gas-phase reaction ScCp2I → ScCp2 + I by ωB97M(2)//PBE0-D3(BJ) (remark: not checked against measurements) -> bond dissociation enthalpy at 298 K 364.0 kJ mol⁻¹
CH₂CHCH₂ on CoSi(100) with mixed Co/Si termination, surface cell area 1.17 nm² by r2SCAN+rVV10//rev-vdW-DF2 (remark: not checked against measurements; a forced packing, past saturation; the slab's lower magnetic state isn't used) -> mean energy of formation per adsorbate from CH₄(g) and H₂(g) at 7.7 per nm² 3.66 eV
(001) face of silicon (2×1 structure, rest of the surface covered with H), band of the antisymmetric deformation of GeH3 bonded to Ge (mixed with the antisymmetric deformation of GeH3 bonded to Si; 3 modes per cell) at the reacting site after the step Ge2H6(g) → GeH3* + GeH3* (at neighbouring atoms of two dimers in one row (bare Si and bare Ge)), cell area 2.4 nm² by rev-vdW-DF2 (remark: the product may have lower forms) -> harmonic vibrational frequency (intensity-weighted average) 841 cm^-1
a-InGaZnO (In:Ga:Zn = 2:1:2), O atom (neighbours Ga at 1.89 Å (which has 3 O), Zn at 2.04 Å (4 O), In at 2.13 Å (4 O), In at 2.46 Å (6 O); 2.41 Å from the defect) at an O vacancy (charge +1; the missing O was bonded to 1 In, 1 Ga and 1 Zn; nearest metals Ga at 1.8 Å, Zn at 1.9 Å, In at 2.4 Å, Zn at 3.3 Å and Zn at 3.4 Å) by HSE06 on r2SCAN geometries (remark: a learned potential made the glass; this form is never the stable one in HSE06) -> s-orbital spin population in the atom's PAW sphere 0.005 electrons, l = 1 projected spin population in the atom's PAW augmentation sphere 0.059 electrons
reaction MoO2Br2* + Si* → MoO2Br* + SiBr* on Si-terminated tetragonal MoSi2(112) precovered with 12.1 O per nm², surface cell area 1.24 nm² by r2SCAN+rVV10//rev-vdW-DF2 (remark: the same calculation in rev-vdW-DF2 missed its lab check on clean surfaces' barriers; the layer has a lower arrangement that the search missed; the barrier may be too high, as the path starts above the reactants' lowest state; the saddle has no imaginary mode on a rigid slab; the surface itself rearranges; the layer rearranges into a higher form than its reference, and a lower one may exist; may include a further rebuilding of the surface; the clean surface was searched harder than the layer; it binds differently on the clean surface) -> TS energy shift, covered minus clean surface, gas-referenced 4.05 eV
polar Pca2₁ phase of HfO₂ with 6.25 cat.% Gd and compensating vacancies on 1.56% of O sites, single-domain (001) epitaxial film at +1% in-plane biaxial strain, single Hf₃₀Gd₂O₆₃ SQS, 1 ∥ long axis, 3 ∥ polarization defined relative to the fluorite phase by r2SCAN+rVV10 (remark: not checked against measurements) -> elastic stiffness coefficient c11 (Voigt notation) 334 GPa, elastic stiffness coefficient c22 (Voigt notation) 382 GPa, elastic stiffness coefficient c33 (Voigt notation) 370 GPa, elastic stiffness coefficient c23 (Voigt notation) 119 GPa, elastic stiffness coefficient c13 (Voigt notation) 99 GPa, elastic stiffness coefficient c12 (Voigt notation) 121 GPa
single Zn atom on suspended graphene with a hexavacancy (one C6 ring missing) whose 6 rim atoms are each saturated with one F by rev-vdW-DF2 on r2SCAN+rVV10 geometries (remark: the same calculation in r2SCAN+rVV10 missed its lab check) -> energy at the top of the pass-through barrier, relative to the atom far from the sheet 3.45 eV, transition-state energy for passing through the sheet, relative to an adatom on the pristine sheet 3.58 eV
amorphous In-Ga-Zn oxide (In:Ga:Zn = 1:1:2), O atom (bonded to 1 In and 3 Zn; 2.68 Å from the defect) at interstitial H (charge -1; as H on metal; nearest metals Ga at 1.6 Å, Zn at 2.1 Å, Zn at 3.0 Å, In at 3.2 Å and Zn at 3.3 Å) by HSE06 on r2SCAN geometries (remark: such values missed their lab check; a learned potential made the glass; usually not the lowest form at this charge; includes a lasting rearrangement of the glass) -> ¹⁷O quadrupole coupling constant (C_Q) 3.73 MHz